{"compound": "rhombohedral silver hydrogen difluoride", "space_group": "R-3m, rhombohedral", "system": "(10-10) surface plane, 7.8 Å thick layer", "method": "DFT-r2SCAN", "IP [eV]": 6.35}
{"compound": "LaSi2NbO8", "space_group": "I-4m2", "system": "(100) surface, 10.3 Å film", "method": "HSEsol", "IP [eV]": 8.11}
{"compound": "orthorhombic GeSiO₄", "space_group": "Cmmm, orthorhombic", "system": "(010) surface plane, 15.3 Å thick layer", "method": "DFT-PBEsol", "IP [eV]": 7.70}
{"compound": "trigonal Zn₂MgTe₃", "space_group": "P3m1, trigonal", "system": "(11-20) surface plane, 8.7 Å thick layer", "method": "DFT-PBEsol", "IP [eV]": 5.42}
{"compound": "WMoS2Se2", "space_group": "Pm", "system": "sheet, 1 layer", "method": "DFT-r2SCAN", "remark": "doubtful", "IP [eV]": 6.06}
{"compound": "tetragonal In₅P₄Sb", "space_group": "I-4m2, tetragonal", "system": "(100) surface plane, 4.3 Å thick layer", "method": "optB88-vdW", "IP [eV]": 4.81}
{"compound": "rock-salt lithium hydride", "system": "(110) surface plane, 14.2 Å thick layer", "method": "DFT-PBE", "IP [eV]": 4.38}
{"compound": "monoclinic ZnMg₂Si₃N₆", "space_group": "Cm, monoclinic", "system": "(010) surface plane, 4.6 Å thick layer", "method": "DFT-r2SCAN", "IP [eV]": 5.18}
{"compound": "WSSe", "space_group": "R3m", "system": "sheet, 2 layers", "method": "DFT (LDA)", "remark": "doubtful", "IP [eV]": 4.61}
{"compound": "trigonal AlGaIn₂P₄", "space_group": "P3m1, trigonal", "system": "(11-20) surface plane, 4.0 Å thick layer", "method": "HSE06@PBE", "IP [eV]": 6.20}
{"compound": "Cd2SSe", "space_group": "R-3m", "system": "(11-20) surface, 7.9 Å film", "method": "DFT-PBEsol", "IP [eV]": 5.26}
{"compound": "trigonal FeMg₂SrH₈", "space_group": "P-3m1, trigonal", "system": "(10-10) surface plane, 11.7 Å thick layer", "method": "DFT-PBEsol", "remark": "doubtful", "IP [eV]": 3.89}
{"compound": "monoclinic chromium phosphorus tetrasulfide", "space_group": "C2/m, monoclinic", "system": "two-dimensional crystal, 1-layer-thick film", "method": "DFT (LDA)", "IP [eV]": 5.77}
{"compound": "beta-mercury(II) sulfide", "system": "(110) surface plane, 4.2 Å thick layer", "method": "DFT-PBEsol", "IP [eV]": 5.52, "lab value": "HgS (phase not stated): ionisation energy = 5.9 eV (photoelectric threshold)"}
{"compound": "AlN", "space_group": "Fm-3m", "system": "(001) surface, 14.2 Å film", "method": "DFT-PBEsol", "IP [eV]": 4.82, "lab value": "AlN (P63mc): ionisation energy = 9.5 eV (air-exposed epitaxial film, unchanged after sputter and anneal, synchrotron ARUPS)"}
{"compound": "magnesium monoxide", "system": "(001) surface plane, 6.2 Å thick layer", "method": "DFT-PBEsol", "IP [eV]": 5.19, "lab value": "MgO (Fm-3m): ionisation energy = 6.7 eV (MIES)"}
{"compound": "trigonal BiBe₂I", "space_group": "P3m1, trigonal", "system": "(11-20) surface plane, 10.3 Å thick layer", "method": "DFT-PBEsol", "remark": "doubtful: the cells may differ in a second way, such as a distortion that only some of them made, so their differences needn't come from the stated change", "IP [eV]": 4.65}
{"compound": "guanajuatite (dibismuth triselenide)", "system": "two-dimensional crystal, thickness of 2 layers", "method": "rVV10", "IP [eV]": 5.49}
{"compound": "SnSiO4", "space_group": "P-421m", "system": "(001) surface, 11.9 Å film", "method": "PW91", "IP [eV]": 5.22}
{"compound": "SnSi3", "space_group": "Pmn21", "system": "(100) surface, 4.0 Å film, hydrogen-capped", "method": "DFT (LDA)", "IP [eV]": 5.09}
{"compound": "monoclinic Sb₄Se₃Te₃", "space_group": "Pm, monoclinic", "system": "two-dimensional crystal, thickness of 3 layers", "method": "DFT-r2SCAN", "remark": "doubtful", "IP [eV]": 5.28}
{"compound": "trigonal platinum disulphide", "space_group": "P-3m1, trigonal", "system": "two-dimensional crystal, 1-layer-thick film", "method": "r2SCAN+rVV10", "IP [eV]": 6.67}
{"compound": "monoclinic Pb₃Se₂Te", "space_group": "C2/c, monoclinic", "system": "(010) surface plane, 19.8 Å thick layer", "method": "DFT-PBEsol", "IP [eV]": 4.60}
{"compound": "cubic SnGe", "space_group": "F-43m, cubic", "system": "(110) surface plane, 6.6 Å thick hydrogen-passivated film", "method": "RPBE", "IP [eV]": 4.58}
{"compound": "monoclinic Sn₂TiS₆", "space_group": "C2/m, monoclinic", "system": "two-dimensional crystal, thickness of 2 layers", "method": "r2SCAN+D3(BJ)", "IP [eV]": 6.73}
{"compound": "trigonal AlTlPAs", "space_group": "P3m1, trigonal", "system": "(11-20) surface plane, 8.2 Å thick layer", "method": "PBE+D3", "IP [eV]": 5.19}
{"compound": "wurtzite CuCl", "space_group": "P63mc", "system": "(10-10) surface, 9.9 Å film", "method": "DFT-r2SCAN", "remark": "doubtful: the cells may differ in a second way, such as a distortion that only some of them made, so their differences needn't come from the stated change", "IP [eV]": 5.56}
{"compound": "InSc2BN4", "space_group": "Cm", "system": "(010) surface, 6.9 Å film", "method": "HSEsol", "remark": "doubtful: the cells may differ in a second way, such as a distortion that only some of them made, so their differences needn't come from the stated change", "IP [eV]": 4.67}
{"compound": "TiSiN2O", "space_group": "Cc", "system": "(010) surface, 8.7 Å film", "method": "DFT-PBEsol", "IP [eV]": 5.17}
{"compound": "4H-zinc monosulfide", "system": "(11-20) surface plane, 3.8 Å thick layer", "method": "DFT-PBEsol", "IP [eV]": 6.21, "lab value": "ZnS (phase not stated): ionisation energy = 7.5 eV (photothreshold)"}
{"compound": "GaInSe₂", "system": "neutral Ga vacancy in a sheet, 48-atom simulation cell", "method": "HSE03", "IP [eV]": 5.72}
{"compound": "2H-stannic sulfide", "system": "two-dimensional crystal, thickness of 3 layers", "method": "revTPSS", "IP [eV]": 6.74, "lab value": "SnS2 (P-3m1): ionisation energy = 6.44 eV (single crystal, 300 K, slight surface contamination, possible band bending, XPS)"}